Simulation summary

* TiNbAl₂ (#119), mercury-for-aluminum substitution (HgAl) (site 1 of 2), 1/18 substitution: BEEF-vdW density of states within about 0.4 eV of the Fermi level 0.672 states/eV per atom
* Au₅Ga₂Pb₂ (#12): vdW-DF-cx density of states within about 0.4 eV of the Fermi level 0.346 states/eV per atom
* Sr2WAgO6 (C2/m), La substituting for Sr, 1 in 6: r2SCAN-L density of states within about 0.4 eV of the Fermi level 0.213 states/eV per atom
* ordered FeCo₂Si₁.₅Ge₀.₅ (#25): PBEsol density of states within about 0.4 eV of the Fermi level 0.802 states/eV per atom, spin polarisation near the Fermi level -30.36 %, largest spin moment on one atom 2.034 μB, energy of mixing from FeCo2Ge2 and FeCo2Si2 in the Pmma structure 8.749 meV/atom
* Zr₃Pt₅ (#123), scandium-for-zirconium substitution (ScZr) (14-fold site), 1/12 substitution: r2SCAN density of states within about 0.4 eV of the Fermi level 0.438 states/eV per atom
* Sb₃Se₂ (#166), neutral antimony-site vacancy (VSb) (3-fold site), calculated in a cell of 35 atoms: optB86b-vdW density of states within about 0.4 eV of the Fermi level 0.432 states/eV per atom
* Fe2Co3 (P3m1): PBEsol (remark: doubtful) density of states within about 0.4 eV of the Fermi level 1.403 states/eV per atom, spin polarisation near the Fermi level -5.03 %, largest spin moment on one atom 2.071 μB
* Sr2Pt4Al3Si (C222), Cd substituting for Al (4-fold site), 1 in 9: HSE06 density of states within about 0.4 eV of the Fermi level 0.337 states/eV per atom
* HfMoGe (P31m), Sc substituting for Hf, 1 in 9: r2SCAN+SOC density of states within about 0.4 eV of the Fermi level 0.816 states/eV per atom
* Ru₂NiAgAl₆ (#38), neutral ruthenium-site vacancy (VRu) (next to 9 Al, 1 Ni and 4 Ru), calculated in a cell of 30 atoms: r2SCAN density of states within about 0.4 eV of the Fermi level 0.256 states/eV per atom
* MgSc₂In (#225), neutral magnesium-on-scandium antisite defect (MgSc), calculated in a cell of 32 atoms: HSE06 density of states within about 0.4 eV of the Fermi level 0.573 states/eV per atom
* ordered Ge₁.₅Si₁.₅C₂ (#44): r2SCAN+rVV10+SOC density of states within about 0.4 eV of the Fermi level 0.123 states/eV per atom
* VSiSb (#129), niobium-for-vanadium substitution (Nb_V), 1/8 substitution: PBEsol density of states within about 0.4 eV of the Fermi level 0.295 states/eV per atom
* V₈Mo₄Cr (#12): HSE03 density of states within about 0.4 eV of the Fermi level 0.912 states/eV per atom
* In₂Sn₂BiSb (#6): SOGGA11 density of states within about 0.4 eV of the Fermi level 0.444 states/eV per atom
* CaZn₂Ga₃ (#191), gold-for-zinc substitution (AuZn), 1/12 substitution: HSE06 density of states within about 0.4 eV of the Fermi level 0.292 states/eV per atom
* Zr₄AlAs (#124), neutral zirconium-site vacancy (VZr), calculated in a cell of 24 atoms: PBEsol density of states within about 0.4 eV of the Fermi level 0.851 states/eV per atom
* Ta₆VMo₅C₂N₆ (#8), large pair separation: HSE06 density of states within about 0.4 eV of the Fermi level 0.341 states/eV per atom
* C15 ytterbium dialuminide: r2SCAN+rVV10 density of states within about 0.4 eV of the Fermi level 3.173 states/eV per atom
* Rh5Ge7 (I4mm), Pb substituting for Ge (site 1 of 3), 1 in 21: SOGGA density of states within about 0.4 eV of the Fermi level 0.413 states/eV per atom
* Hf₂Bi₃Sb₃ (#8): HSE06 density of states within about 0.4 eV of the Fermi level 0.398 states/eV per atom, shear modulus (Hill average) 40.88 GPa, Young's modulus (Hill average) 103.5 GPa, highest zone-centre vibration of the computed cell 158.7 cm⁻¹, Poisson's ratio (Hill average) 0.266, longitudinal speed of sound in a polycrystal 3.452 km/s
* La2AsSb (R-3m), Se substituting for As, 1 in 7: N12-SX (remark: doubtful: the average over energy may be far from the value at the Fermi level itself, and can even change the other way) density of states within about 0.4 eV of the Fermi level 0.125 states/eV per atom
* VNi₂Al (#123), palladium-for-nickel substitution (Pd_Ni), 1/16 substitution: HSE06 density of states within about 0.4 eV of the Fermi level 0.603 states/eV per atom
* NbRh (#51): MN15-L density of states within about 0.4 eV of the Fermi level 0.876 states/eV per atom
* HfZrAl4 (F-43m): HSE06 density of states within about 0.4 eV of the Fermi level 0.247 states/eV per atom
* CaRuCoSi₂ (#119), nickel-for-cobalt substitution (NiCo), 1/5 substitution: r2SCAN density of states within about 0.4 eV of the Fermi level 0.449 states/eV per atom
* PdTa₂Te₆ (#12): SCAN+rVV10 density of states within about 0.4 eV of the Fermi level 0.277 states/eV per atom
* C15 HfCo₂ (#227): r2SCAN density of states within about 0.4 eV of the Fermi level 0.723 states/eV per atom, largest spin moment on one atom 1.291 μB
* Hf5Zn (P4/mmm), neutral Zn vacancy, 24-atom cell: HSE06 density of states within about 0.4 eV of the Fermi level 0.811 states/eV per atom
* TaNb14Sb (P4/mmm), neutral Nb vacancy (site 5 of 5), 32-atom cell: HSEsol density of states within about 0.4 eV of the Fermi level 0.876 states/eV per atom
* Ga₃PSb₂ (#156), neutral antimony-site vacancy (VSb) (site 2 of 2), calculated in a cell of 24 atoms: LAK density of states within about 0.4 eV of the Fermi level 0.131 states/eV per atom
* Sc₁₂TiIn₃ (#123): LDA density of states within about 0.4 eV of the Fermi level 1.451 states/eV per atom